Simulation summary

According to DFT (r2SCAN), wurtzite AlN with Be on 8.33% of the cation sites and Ti on 8.33% of the cation sites (stress-free, one quasi-random Al40Be4Ti4N48 cell, single domain) (remark: not checked against measurements) has a stiffness matrix element C11 of 380 GPa, a stiffness matrix element C12 of 139 GPa, a stiffness matrix element C13 of 115 GPa, a stiffness matrix element C33 of 331 GPa and a stiffness matrix element C44 of 116 GPa.

According to DFT (PBEsol), ZrO$_{2}$ in the polar orthorhombic Pca2_1 phase ((101) film at +3% biaxial strain, single domain, axis 1 the long one and 3 along the polarization as counted from fluorite) (remark: not checked against measurements) has a stiffness matrix element C11 of 222 GPa, a stiffness matrix element C22 of 343 GPa, a stiffness matrix element C33 of 342 GPa, a stiffness matrix element C23 of 93 GPa, a stiffness matrix element C13 of 52 GPa and a stiffness matrix element C12 of 48 GPa.

According to DFT (r2SCAN), polar orthorhombic (space group No. 29) ZrO$_{2}$ co-substituted with Y (6.25% of cation sites) and Gd (6.25% of cation sites) plus compensating O-site vacancies (3.12% of O sites) (stress-free, one quasi-random Zr28Y2Gd2O62 cell, single domain, axis 1 the long one and 3 along the polarization as counted from fluorite) (remark: not checked against measurements; a more distorted form of the stress-free polar phase is lower) has a stiffness matrix element C11 of 323 GPa, a stiffness matrix element C22 of 359 GPa, a stiffness matrix element C33 of 373 GPa, a stiffness matrix element C23 of 131 GPa, a stiffness matrix element C13 of 111 GPa and a stiffness matrix element C12 of 133 GPa.

According to DFT (r2SCAN), w-Al$_{0.67}$Sc$_{0.33}$N:La with La at 16.7% of cation sites ((0001) film at +2% biaxial strain, one quasi-random Al24Sc16La8N48 cell, single domain) (remark: not checked against measurements) has a stiffness matrix element C11 of 201 GPa, a stiffness matrix element C12 of 114 GPa, a stiffness matrix element C13 of 110 GPa, a stiffness matrix element C33 of 180 GPa and a stiffness matrix element C44 of 81 GPa.

At the DFT (LDA) level, polar Pca2₁ ZrO$_{2}$ containing Pb on 3.12% of cation sites together with compensating O-site vacancies on 1.56% of O sites (stress-free, one quasi-random Zr31PbO63 cell, single domain, axis 1 the long one and 3 along the polarization as counted from fluorite) (remark: not checked against measurements) shows a stiffness matrix element C11 of 382 GPa, a stiffness matrix element C22 of 360 GPa, a stiffness matrix element C33 of 352 GPa, a stiffness matrix element C23 of 121 GPa, a stiffness matrix element C13 of 119 GPa and a stiffness matrix element C12 of 152 GPa.

According to r2SCAN+rVV10, polar orthorhombic (Pca21) Hf0.5Zr0.5O2 with Ge on 6.25% of the cation sites ((001) film at -3% biaxial strain, one quasi-random Hf15Zr15Ge2O64 cell, single domain, axis 1 the long one and 3 along the polarization as counted from fluorite) (remark: not checked against measurements) has a stiffness matrix element C11 of 463 GPa, a stiffness matrix element C22 of 384 GPa, a stiffness matrix element C33 of 393 GPa, a stiffness matrix element C23 of 159 GPa, a stiffness matrix element C13 of 139 GPa and a stiffness matrix element C12 of 211 GPa.

At the hybrid DFT (HSE06) level, wurtzite GaN with 8.33% Li and 16.7% Si on the cation sublattice (stress-free, one quasi-random Ga36Si8Li4N48 cell, single domain) (remark: not checked against measurements) shows a stiffness matrix element C11 of 348 GPa, a stiffness matrix element C12 of 122 GPa, a stiffness matrix element C13 of 90 GPa, a stiffness matrix element C33 of 382 GPa and a stiffness matrix element C44 of 99 GPa.

According to r2SCAN+rVV10, wurtzite GaN with Dy on 8.33% of the cation sites (stress-free, one quasi-random Ga44Dy4N48 cell, single domain) (remark: not checked against measurements) has a stiffness matrix element C11 of 322 GPa, a stiffness matrix element C12 of 136 GPa, a stiffness matrix element C13 of 109 GPa, a stiffness matrix element C33 of 336 GPa and a stiffness matrix element C44 of 86 GPa.

At the DFT (r2SCAN) level, w-AlN:Gd with Gd at 16.7% of cation sites ((0001) film at -2% biaxial strain, one quasi-random Al40Gd8N48 cell, single domain) (remark: not checked against measurements) shows a stiffness matrix element C11 of 335 GPa, a stiffness matrix element C12 of 155 GPa, a stiffness matrix element C13 of 119 GPa, a stiffness matrix element C33 of 336 GPa and a stiffness matrix element C44 of 82 GPa.

At the DFT (PBEsol) level, wurtzite Al0.75Sc0.25N with La on 16.7% of the cation sites ((0001) film at 0% biaxial strain, one quasi-random Al28Sc12La8N48 cell, single domain) (remark: not checked against measurements) shows a stiffness matrix element C11 of 210 GPa, a stiffness matrix element C12 of 127 GPa, a stiffness matrix element C13 of 114 GPa, a stiffness matrix element C33 of 195 GPa and a stiffness matrix element C44 of 61 GPa.

According to DFT (PBEsol), wurtzite GaN ((0001) film at +1% biaxial strain, single domain) (remark: not checked against measurements) has a stiffness matrix element C11 of 327 GPa, a stiffness matrix element C12 of 113 GPa, a stiffness matrix element C13 of 88 GPa, a stiffness matrix element C33 of 362 GPa and a stiffness matrix element C44 of 93 GPa.

According to DFT (LDA), polar orthorhombic (Pca21) ZrO$_{2}$ with Ge on 9.38% of the cation sites (stress-free, one quasi-random Zr29Ge3O64 cell, single domain, axis 1 the long one and 3 along the polarization as counted from fluorite) (remark: not checked against measurements) has a stiffness matrix element C11 of 330 GPa, a stiffness matrix element C22 of 383 GPa, a stiffness matrix element C33 of 392 GPa, a stiffness matrix element C23 of 142 GPa, a stiffness matrix element C13 of 123 GPa and a stiffness matrix element C12 of 141 GPa.

At the DFT (PBEsol) level, polar Pca2₁ Hf$_{0.5}$Zr$_{0.5}$O$_{2}$ containing Cd on 9.38% of cation sites together with compensating O-site vacancies on 4.69% of O sites (stress-free, one quasi-random Zr15Hf14Cd3O61 cell, single domain, axis 1 the long one and 3 along the polarization as counted from fluorite) (remark: not checked against measurements; the polar phase is strongly distorted; a more distorted form of the stress-free polar phase is lower) shows a stiffness matrix element C11 of 294 GPa, a stiffness matrix element C22 of 365 GPa, a stiffness matrix element C33 of 365 GPa, a stiffness matrix element C23 of 128 GPa, a stiffness matrix element C13 of 109 GPa and a stiffness matrix element C12 of 123 GPa.

According to DFT (r2SCAN), polar Pca2₁ Hf$_{0.5}$Zr$_{0.5}$O$_{2}$ containing La on 6.25% of cation sites together with compensating O-site vacancies on 1.56% of O sites ((001) film at +1% biaxial strain, one quasi-random Hf15Zr15La2O63 cell, single domain, axis 1 the long one and 3 along the polarization as counted from fluorite) (remark: not checked against measurements) has a stiffness matrix element C11 of 272 GPa, a stiffness matrix element C22 of 350 GPa, a stiffness matrix element C33 of 350 GPa, a stiffness matrix element C23 of 112 GPa, a stiffness matrix element C13 of 82 GPa and a stiffness matrix element C12 of 96 GPa.